First-principles data

CuPN2 [I-42d], -0.8% biaxial strain in the (110) plane | PBEsol | total energy per atom referenced to zero strain: 1.670 meV/atom | average in-plane stress (σ$_{xx}$ + σ$_{yy}$)/2 (tensile > 0): -3.560 GPa
MgLuNS [P4/mmm, #123] | LDA | E$_{form}$: -1.58 eV/atom
In$_{4}$P$_{3}$Sb [P3m1, #156] | PBEsol (remark: without LO-TO splitting) | top zone-centre optical mode: 318 cm^-1
AgCd$_{2}$AlTe$_{4}$ [I$\bar{4}$2m, #121] | PBEsol | B$_{0}$: 45 GPa